Simulation summary

According to binary-encounter-Bethe (BEB) theory on G0W0 levels//ωB97X-D3(BJ), gaseous MgH(iPr) (name: hydrido(isopropyl)magnesium) (remark: this method missed its lab check) has a peak total electron-impact ionisation cross-section of 13.1 Å².
According to r2SCAN+rVV10 on r2SCAN geometries, the recoil ejection of ZrF from the surface of initially bare monoclinic ZrO2(-111), then modified (O replaced by 2 F: 10.5 per nm²) (kick along the outward normal to the group ZrF as a whole with ligands that it shared with its neighbours, which has 3 Zr-O, 4 Zr-F and 1 F-Zr bonds to the surface and whose Zr lies 4.33 Å below the highest atom, 1.33 nm² cell at 0 K) (remark: not checked against measurements) has an energy required to fully detach neutral ZrF without re-optimisation of either fragment of 21.87 eV.
According to harmonic transition-state theory on optB88-vdW//rev-vdW-DF2, the reaction Pt(CH3)2(CO)2* → Pt(CH3)2(CO)* + CO* on Si-terminated PtSi(011) (axes b < a < c) precovered with 5.7 Cl per nm² (surface cell area 1.58 nm²) (remark: the same calculation in rev-vdW-DF2 missed its lab check on clean surfaces' barriers; the surface itself rearranges; may be too fast, as any rise to the separated fragments isn't counted) has a decadic logarithm of the forward rate coefficient in s⁻¹ at 200 °C of 1.0, a decadic logarithm of the forward rate coefficient in s⁻¹ at 300 °C of 3.2 and a decadic logarithm of the forward rate coefficient in s⁻¹ at 400 °C of 4.7.
According to r2SCAN+rVV10, a parallel bilayer of MoSi2N4 in AbBcBbA AbBcBbA stacking (under a vertical pressure of 1 GPa, sites lettered from the bottom, anions in capitals) (remark: not checked against measurements) has an energy (enthalpy) relative to AbBcBbA BcCaCcB stacking of 84.80 meV per unit cell and a vdW gap d_vdW (atomic plane to atomic plane) of 3.360 Å.
At the r²SCAN level, a Zn atom (neighbours O at 1.88, 1.93, 2.07 and 2.08 Å; nearest metal Ga at 2.85 Å; 2.22 Å from the defect) at an O vacancy (charge +2; the missing O was bonded to 1 In, 2 Ga and 1 Zn; nearest metals Ga at 1.9 Å, Zn at 2.2 Å, In at 2.3 Å, Ga at 2.4 Å and Ga at 3.5 Å) in non-crystalline In–Ga–Zn oxide with [In]:[Ga]:[Zn] = 1:4:1 (remark: such values missed their lab check; a learned potential made the glass; includes a lasting rearrangement of the glass) shows a ⁶⁷Zn NMR quadrupolar coupling parameter C_Q of 37.1 MHz and a quadrupolar asymmetry of 0.49.
According to r2SCAN on r2SCAN+rVV10 geometries, a C atom (bonded to H and 2 C, and to Pd of the surface) of intact adsorbed Ru(EtCp)2 on bare Pd(111) slab (adsorbate coverage of 0.95 per nm²) (remark: partly dissociated, with a bond stretched by over 18%) has an initial-state Bader charge of C (no core hole) of -0.07 e, a Bader charge on C in the core-hole state, including the charge of the hole of -1.11 e and an increase in the adsorbate's Bader electron population with the core hole (an overestimate of the charge transfer) of 0.94.
At the HISS level, interstitial O near the interface of HfO2/SiO2 on Si(110) (0.4 Å into the Si from interface 1, the upper (110) face of Si against SiO2, bonded to 2 Si at charge 0) (remark: one site in one model; shallow levels aren't counted) shows a single stable charge state over the full range of E_F in the Si gap of 0.00 e.
According to HSE06, a Si dangling bond (backed by three C) with added O near the interface of nitrided SiO2 on the polar faces of 4H-SiC (depth 0.7 Å into 4H-SiC measured from interface 1, the (0001) Si face of 4H-SiC facing nitrided SiO2) (remark: one site in one model; the passivant also bonds to other atoms) has a total spin moment in charge state -1 of 0.00 μ_B, an O–Si bond length, the shortest bond of the O atom, in charge state -1 of 1.632 Å and an intrinsic atomic orbital (IAO) partial charge of O in charge state -1 of -0.90 e.
At the r2SCAN molecular dynamics level, the recoil ejection of Hf from the surface of hydroxylated monoclinic HfO2(-111) surface (terminal OH 2.3 nm⁻², bridging OH 2.3 nm⁻²) after OH-to-Cl substitution of 3.1 nm⁻² (outward normal recoil of Hf (5 Hf-O, 2 Hf-Cl surface bonds, depth 1.83 Å below the top atom), cell area 1.31 nm², 0 K) (remark: not checked against measurements; may be off, as the trajectory didn't conserve energy well; it passes close to another atom; from the kinematics of one elastic head-on hit from behind, so not a sputtering threshold) shows a minimum incident He ion energy to reach the recoil threshold of 230 eV, a minimum incident Ne ion energy to reach the recoil threshold of 54.1 eV, a minimum incident Ar ion energy to reach the recoil threshold of 33.0 eV, a minimum incident Kr ion energy to reach the recoil threshold of 22.7 eV, a minimum incident Xe ion energy to reach the recoil threshold of 20.2 eV and a knock-on threshold (incident electron energy) of 869 keV.
At the HSE06 level, a complex of B on the Si site and Mg on the Si site in 4H-SiC (P63mc) (4H polytype, charge +1, spin 1, on the quasi-cubic site of Si and the quasi-cubic site of Si, about C1 symmetry, nucleus: Mg with 4 C at 2.15 to 2.29 Å, part of the defect, 2.15 Å from the atom with the most spin) (remark: the isotropic part lacks core polarization) shows a smallest-magnitude principal value of the ²⁵Mg hyperfine tensor of 13.9 MHz, a ²⁵Mg principal hyperfine coupling constant of intermediate magnitude of 14.5 MHz and a largest-magnitude principal value of the ²⁵Mg hyperfine tensor of 18.3 MHz.
At the transition-state theory on PBEsol level, a lone Ru adatom on stepped Hf(0001) at the B step (triangular microfacet) (remark: the same calculation in r2SCAN+rVV10 missed its lab check on barriers; the adatom is metastable, as it's lower once it enters or rearranges the surface) shows a hopping rate per path for step descent at 25 °C of 4e-18 s⁻¹, a hopping rate per path for step descent at 100 °C of 3.9e-12 s⁻¹, a hopping rate per path for step descent at 250 °C of 2.5e-05 s⁻¹ and a hopping rate per path for step descent at 400 °C of 0.15 s⁻¹.
At the r²SCAN level, an O atom (bonded to 1 In, 1 Ga and 2 Zn; 3.70 Å from the defect) at interstitial H (charge +1; as a hydroxyl; nearest metals Zn at 2.5 Å, In at 2.7 Å, Zn at 2.7 Å, In at 2.8 Å and In at 3.5 Å) in non-crystalline In–Ga–Zn oxide with [In]:[Ga]:[Zn] = 2:1:2 (remark: not checked against measurements; a learned potential made the glass; includes a lasting rearrangement of the glass; without the cell's charged background, about 0.2 eV higher per unit of positive charge; with the core hole its sign may differ) shows an initial-state O 1s core-level binding energy shift relative to the O average in the defect-free film of 0.36 eV and an initial-state oxygen 1s core-electron binding energy minus that of the same atom without the defect of -0.06 eV.